First-principles data

[PET-MAD-S 1.6 (machine-learned potential)] Ca2Al3SnGe4 (calcium aluminum tin germanide) (#8) (remark: doubtful: the cell and its end members may not have kept one structure): energy of mixing from CaAl2Ge2 and CaSn2Ge2 in the P-3m1 structure = 45.74 meV/atom
[DFT-HSE06] CaAlSnGe2 (calcium aluminum tin germanide) (#8) (remark: doubtful: the cell and its end members may not have kept one structure): energy of mixing from CaAl2Ge2 and CaSn2Ge2 in the P-3m1 structure = 72.43 meV/atom